Compound; Space group; System; Functional; Magnetization M [μ_B/atom]
SmRu₂Ge₂; I4/mmm; -; r2SCAN+SOC; 1.12
Co₅Ni; P-62m; (10-10) face, d_slab = 14.8 Å; BEEF-vdW; 1.50